1. Ti-V-Pt compound TiVPt2 [P4/mmm, #123]: r2SCAN ħω_p 4.02 eV, root-mean-square Fermi velocity 4.26 ×10⁵ m/s, product of resistivity and mean free path 14.4 ×10⁻¹⁶ Ω m², smallest intraband plasma frequency 3.71 eV, max. plasma freq. 4.57 eV, ρλ along the most favorable axis 10.9 ×10⁻¹⁶ Ω m²
2. Sc2CrInC [P4/mmm]: r2SCAN ħω_p 3.23 eV, root-mean-square Fermi velocity 4.14 ×10⁵ m/s, product of resistivity and mean free path 20.6 ×10⁻¹⁶ Ω m², smallest intraband plasma frequency 2.94 eV, max. plasma freq. 3.36 eV, ρλ along the most favorable axis 19.7 ×10⁻¹⁶ Ω m²
3. NaPt3O4 (sodium platinum oxide) [Pm-3n, #223]: r2SCAN ħω_p 4.22 eV, root-mean-square Fermi velocity 7.85 ×10⁵ m/s, product of resistivity and mean free path 22.4 ×10⁻¹⁶ Ω m²
4. Sc-Ti-Co compound ScTi2Co2 [I4/mmm, #139]: r2SCAN ħω_p 3.48 eV, root-mean-square Fermi velocity 3.60 ×10⁵ m/s, product of resistivity and mean free path 15.2 ×10⁻¹⁶ Ω m², smallest intraband plasma frequency 3.35 eV, max. plasma freq. 3.72 eV, ρλ along the most favorable axis 12.6 ×10⁻¹⁶ Ω m²
5. Ni-Pd-In compound Ni4PdIn [F-43m, #216]: r2SCAN ħω_p 5.18 eV, root-mean-square Fermi velocity 4.19 ×10⁵ m/s, product of resistivity and mean free path 8.51 ×10⁻¹⁶ Ω m², spin polarization of the current 22 %
6. Rh3P2 (rhodium phosphide) [P-4m2, #115]: r2SCAN ħω_p 3.71 eV, root-mean-square Fermi velocity 4.07 ×10⁵ m/s, product of resistivity and mean free path 15.4 ×10⁻¹⁶ Ω m², smallest intraband plasma frequency 3.48 eV, max. plasma freq. 4.14 eV, ρλ along the most favorable axis 13.5 ×10⁻¹⁶ Ω m²
7. Cr-Ru-Ir compound CrRuIr2 [Pmm2, #25]: r2SCAN ħω_p 5.29 eV, root-mean-square Fermi velocity 5.14 ×10⁵ m/s, product of resistivity and mean free path 9.57 ×10⁻¹⁶ Ω m², smallest intraband plasma frequency 4.29 eV, max. plasma freq. 5.80 eV, ρλ along the most favorable axis 8.17 ×10⁻¹⁶ Ω m²
8. Hf [R-3m, #166]: r2SCAN ħω_p 4.30 eV, root-mean-square Fermi velocity 4.26 ×10⁵ m/s, product of resistivity and mean free path 12.0 ×10⁻¹⁶ Ω m², smallest intraband plasma frequency 3.87 eV, max. plasma freq. 4.50 eV, ρλ along the most favorable axis 11.3 ×10⁻¹⁶ Ω m²
9. BaIrSn [P21/c]: r2SCAN ħω_p 1.90 eV, root-mean-square Fermi velocity 2.88 ×10⁵ m/s, product of resistivity and mean free path 42.0 ×10⁻¹⁶ Ω m², smallest intraband plasma frequency 1.52 eV, max. plasma freq. 2.22 eV, ρλ along the most favorable axis 32.3 ×10⁻¹⁶ Ω m²
10. Sc-Ru-Pd compound Sc5Ru4Pd [P4/mmm, #123]: r2SCAN ħω_p 5.42 eV, root-mean-square Fermi velocity 6.04 ×10⁵ m/s, product of resistivity and mean free path 11.0 ×10⁻¹⁶ Ω m², smallest intraband plasma frequency 5.18 eV, max. plasma freq. 5.54 eV, ρλ along the most favorable axis 10.3 ×10⁻¹⁶ Ω m²
11. Ho-In compound Ho2In [P6_3/mmc, #194]: r2SCAN ħω_p 2.94 eV, root-mean-square Fermi velocity 3.18 ×10⁵ m/s, product of resistivity and mean free path 19.6 ×10⁻¹⁶ Ω m², smallest intraband plasma frequency 2.68 eV, max. plasma freq. 3.39 eV, ρλ along the most favorable axis 14.3 ×10⁻¹⁶ Ω m²
12. Hf-Au-Al compound Hf2AuAl3 [R-3m, #166]: r2SCAN ħω_p 3.81 eV, root-mean-square Fermi velocity 4.72 ×10⁵ m/s, product of resistivity and mean free path 16.9 ×10⁻¹⁶ Ω m², smallest intraband plasma frequency 3.69 eV, max. plasma freq. 4.03 eV, ρλ along the most favorable axis 15.5 ×10⁻¹⁶ Ω m²
13. Cr-Co-Ni compound Cr2Co3Ni3 [Pmmm, #47]: r2SCAN ħω_p 3.77 eV, root-mean-square Fermi velocity 2.72 ×10⁵ m/s, product of resistivity and mean free path 11.4 ×10⁻¹⁶ Ω m², smallest intraband plasma frequency 3.48 eV, max. plasma freq. 4.02 eV, ρλ along the most favorable axis 9.53 ×10⁻¹⁶ Ω m²
14. La2Cu3 [Cmcm]: r2SCAN ħω_p 3.51 eV, root-mean-square Fermi velocity 3.86 ×10⁵ m/s, product of resistivity and mean free path 16.6 ×10⁻¹⁶ Ω m², smallest intraband plasma frequency 2.78 eV, max. plasma freq. 4.37 eV, ρλ along the most favorable axis 11.3 ×10⁻¹⁶ Ω m²
15. Ni9Al2Sb (nickel aluminum antimonide) [P4/mmm, #123]: r2SCAN ħω_p 1.97 eV, root-mean-square Fermi velocity 1.92 ×10⁵ m/s, product of resistivity and mean free path 29.0 ×10⁻¹⁶ Ω m², smallest intraband plasma frequency 1.26 eV, max. plasma freq. 2.24 eV, ρλ along the most favorable axis 21.8 ×10⁻¹⁶ Ω m²
16. Hf-Pd-Cu compound HfPdCu4 [F-43m, #216]: r2SCAN ħω_p 3.08 eV, root-mean-square Fermi velocity 3.92 ×10⁵ m/s, product of resistivity and mean free path 23.3 ×10⁻¹⁶ Ω m²
17. Ti-Cr-Mn compound TiCrMn2 [P4/mmm, #123]: r2SCAN ħω_p 5.39 eV, root-mean-square Fermi velocity 4.96 ×10⁵ m/s, product of resistivity and mean free path 9.02 ×10⁻¹⁶ Ω m², smallest intraband plasma frequency 4.86 eV, max. plasma freq. 5.63 eV, ρλ along the most favorable axis 7.87 ×10⁻¹⁶ Ω m²
18. Ag-Zn-Bi compound Ag2ZnBi [P4/mmm, #123]: r2SCAN ħω_p 6.94 eV, root-mean-square Fermi velocity 11.7 ×10⁵ m/s, product of resistivity and mean free path 12.3 ×10⁻¹⁶ Ω m², smallest intraband plasma frequency 6.62 eV, max. plasma freq. 7.09 eV, ρλ along the most favorable axis 12.2 ×10⁻¹⁶ Ω m²
19. La4NiIn12 [Im-3m]: r2SCAN ħω_p 3.02 eV, root-mean-square Fermi velocity 5.67 ×10⁵ m/s, product of resistivity and mean free path 32.8 ×10⁻¹⁶ Ω m²
20. Y4Au3Ge (yttrium gold germanide) [Pmm2, #25]: r2SCAN ħω_p 2.97 eV, root-mean-square Fermi velocity 4.07 ×10⁵ m/s, product of resistivity and mean free path 25.0 ×10⁻¹⁶ Ω m², smallest intraband plasma frequency 1.18 eV, max. plasma freq. 4.15 eV, ρλ along the most favorable axis 12.4 ×10⁻¹⁶ Ω m²
21. Ba2GaAmSe5 [P-1]: r2SCAN+rVV10 ħω_p 0.41 eV, root-mean-square Fermi velocity 1.00 ×10⁵ m/s, product of resistivity and mean free path 342 ×10⁻¹⁶ Ω m², smallest intraband plasma frequency 0.29 eV, max. plasma freq. 0.49 eV, ρλ along the most favorable axis 244 ×10⁻¹⁶ Ω m²
22. V-Ni-Rh-Ir compound VNiRhIr [Pmmm, #47]: r2SCAN ħω_p 4.40 eV, root-mean-square Fermi velocity 4.00 ×10⁵ m/s, product of resistivity and mean free path 11.4 ×10⁻¹⁶ Ω m², smallest intraband plasma frequency 4.08 eV, max. plasma freq. 4.73 eV, ρλ along the most favorable axis 10.3 ×10⁻¹⁶ Ω m²
23. ordered Sc3In0.5Al0.5 [P4/mmm, #123]: r2SCAN ħω_p 2.68 eV, root-mean-square Fermi velocity 3.12 ×10⁵ m/s, product of resistivity and mean free path 23.0 ×10⁻¹⁶ Ω m², smallest intraband plasma frequency 2.67 eV, max. plasma freq. 2.69 eV, ρλ along the most favorable axis 22.6 ×10⁻¹⁶ Ω m²
24. schreibersite (NiFe2P): r2SCAN ħω_p 2.16 eV, root-mean-square Fermi velocity 1.86 ×10⁵ m/s, product of resistivity and mean free path 25.5 ×10⁻¹⁶ Ω m², smallest intraband plasma frequency 1.82 eV, max. plasma freq. 2.72 eV, ρλ along the most favorable axis 18.8 ×10⁻¹⁶ Ω m²